Computed values

r2SCAN meta-GGA run on cubic Al2MgO4 (space group Fd-3m), (311) surface plane, spinel structure, 14.6 Å slab, relaxed in the 1×1 cell, a cut that shares one atomic plane's atoms between the two sides, with O outermost on both sides, on one of the slab's two faces, for the Mg atom 0.44 Å below the outermost atom (remark: may depend on the slab's thickness) finished: outward displacement from the ideal bulk position = 0.11 Å, lateral atomic relaxation from the bulk-truncated position = 0.10 Å, Bader effective charge Q = 1.69 e, shortest magnesium-oxygen distance = 1.94 Å